DFT results

Within DFT (r2SCAN), a neutral missing cobalt atom (v_Co) in CoFe6Ge (R-3m, rhombohedral) (32-site supercell) is found to have a mean density of states in a window of roughly ±0.4 eV centred on EF of 0.504 states/eV per atom, a spin polarization near EF of -30.04 %, a total spin moment per cell of 69.01 μB and a largest atomic spin magnetic moment of 3.012 μB.
F substituting for N in Ba2RuZnN (P4/mmm) (1 in 6) was studied in DFT-PBEsol, where its mean density of states in a window of roughly ±0.4 eV centred on EF equals 0.535 states/eV per atom.